First-principles data

Within GGA-PBEsol, Ca$_6$As$_3$BrCl$_2$ [P31m] (remark: doubtful) is found to have a hole mass (harmonic mean over directions) of 0.999 m_e.